{"compound": "BiScMoO6", "space_group": "P-31c", "method": "r2SCAN meta-GGA", "remark": "has imaginary modes", "most negative phonon frequency [cm-1]": -132, "upper limit of the phonon spectrum [cm-1]": 756}